Simulation summary

compound  space group  case  method  remark  result
Rb₃RhH₆  #225  -2.4% [110] uniaxial strain  DFT-r2SCAN  -  lowest optical phonon at the zone centre (negative if imaginary) 76.14 cm⁻¹; mean electronic relative permittivity 3.229; long-wavelength refractive index (mean over directions) 1.797
Ba₂MgO₃  #71  -  PBEsol+D3(BJ)  -  lowest optical phonon at the zone centre (negative if imaginary) -201.0 cm⁻¹
ordered Hf₀.₅Ti₁.₅SiC₃  #156  +0.75% equibiaxial strain in (0001)  DFT-r2SCAN  -  lowest optical phonon at the zone centre (negative if imaginary) 44.29 cm⁻¹
PtPdS4  P21/c  on the lattice of PtPdSe4  r2SCAN+rVV10  -  lowest optical phonon at the zone centre (negative if imaginary) 11.40 cm⁻¹
TiCr₂Mn  #216  -  DFT-r2SCAN  -  lowest optical phonon at the zone centre (negative if imaginary) 264.0 cm⁻¹
Mg₂WPt₃  #123  -  MACE-MPA-0 (machine-learned potential)  -  lowest optical phonon at the zone centre (negative if imaginary) 57.62 cm⁻¹
SnMgSe₂  #186  +1.6% [11̄00] uniaxial strain  DFT (LDA)  doubtful: the differences between the cells may be largely numerical noise or rounding  lowest optical phonon at the zone centre (negative if imaginary) 15.17 cm⁻¹
SrMg2In2  I4/mmm  -  DFT-PBEsol  -  lowest optical phonon at the zone centre (negative if imaginary) 59.23 cm⁻¹
ZrCoSi₂  #166  -  DFT-r2SCAN  -  lowest optical phonon at the zone centre (negative if imaginary) 186.4 cm⁻¹; resistivity from phonons at 300 K (in the basal plane) 18.88 μΩ cm; resistivity from phonons at 300 K (along c) 35.52 μΩ cm; electron-phonon coupling constant λ 0.418; electrons' mean free path at 300 K 5.247 nm
Zr₄CN  #65  -  PET-OMAD-S (machine-learned potential)  -  lowest optical phonon at the zone centre (negative if imaginary) 33.72 cm⁻¹
Y₆Al₂N  #225  -  SevenNet-l3i5 (machine-learned potential)  -  lowest optical phonon at the zone centre (negative if imaginary) -56.04 cm⁻¹
BaIn₂Ga₂  #139  at p = 4 GPa  DFT-PBEsol  -  lowest optical phonon at the zone centre (negative if imaginary) 50.86 cm⁻¹